With r2SCAN + T-matrix and Boltzmann transport, we obtain for P$_{\mathrm{i}}$ in 4H-silicon carbide (4H host, orientation-averaged, 1×10²⁰ defects per cm³ in charge state +3, scattering by free electrons and holes omitted) (remark: this method missed its lab check on dopants that give free carriers; the defect's scattering is probably a little low) a lattice thermal conductivity at 300 K (with only the defect's force-constant change, as if it had no mass) of 281 W/(m K).